DFT results

With DFT (PBEsol), we obtain for HfNbCSn (P63mc) a volume of 16.1 Å³/atom. Calculations on Zr3IrRhAuZn3 (P3) with r²SCAN+rVV10 yield a density of electronic states g(E) within roughly 0.4 eV on either side of the Fermi level of 0.590 states/eV per atom. Calculations on neutral Li on the Te site (Li$_{\mathrm{Te}}$) in Li$_3$HTeO$_4$ (P2$_1$/m, No. 11) (36 atoms/cell) with DFT (r2SCAN) yield a total magnetization of the cell of 3 μ_B and a maximum site-projected spin moment of 0.858 μ_B. Calculations on the barium calcium cadmium antimonide BaCaCdSb$_2$ (Cmc2$_1$, No. 36) with hybrid DFT (HSE06) yield a lattice parameter a of 4.757 Å, a length of lattice vector b of 18.80 Å, a c of 7.474 Å, a ρ of 5.300 g/cm3, an average nearest-neighbor distance of 3.073 Å and a minimum distance between any two atoms of 2.867 Å. Calculations on the palladium copper silver antimonide Pd$_6$Cu$_3$AgSb$_2$ (Cm, No. 8) with DFT (r2SCAN) yield a density of electronic states g(E) within roughly 0.4 eV on either side of the Fermi level of 0.346 states/eV per atom. Calculations on SnGe2SiTe2S6 (P1) with SCAN+rVV10 (remark: doubtful: it includes the strain energy of another functional's geometry) yield a formation energy per atom of -0.37 eV atom⁻¹. With DFT (PBEsol), we obtain for intermetallic La$_4$InGa$_3$ (R$\bar{3}$m, No. 166) a density of electronic states g(E) within roughly 0.2 eV on either side of the Fermi level of 0.620 states/eV per atom, a Voigt–Reuss–Hill shear modulus of 26.20 GPa, a Young's modulus (Voigt–Reuss–Hill average) of 68.22 GPa, an elastic stiffness constant C$_{11}$ of 101.2 GPa, an elastic stiffness constant C$_{12}$ of 42.93 GPa and an elastic stiffness constant C$_{13}$ of 27.90 GPa. With r²SCAN+rVV10, we obtain for the (001) surface of Zr2NiGe2 (C2/m) (8.5 Å film) a density of electronic states g(E) within roughly 0.2 eV on either side of the Fermi level of 0.932 states/eV per atom. Calculations on the yttrium palladium platinum arsenide Y$_2$PdPtAs$_2$ (Pmc2$_1$, No. 26) with DFT (r2SCAN) yield a volume of 20.1 Å³/atom. Calculations on a (100) film of Au3InGaSb (about 8 Å thick (on the ordered crystal's own axes)) with SG4 yield a density of electronic states g(E) within roughly 0.2 eV on either side of the Fermi level of 0.462 states/eV per atom. Calculations on Mn substituting for Co in PdCoGe (P-62m) (1 in 9) with PET-OMat-S (machine-learned potential) (remark: not the ground state) yield a ΔE$_{sub}$ of -0.63 eV. With vdW-DF3-opt1, we obtain for the strontium rhodium boride Sr$_3$Rh$_8$B$_6$ (Fmmm, No. 69) a density of electronic states g(E) within roughly 0.4 eV on either side of the Fermi level of 0.279 states/eV per atom.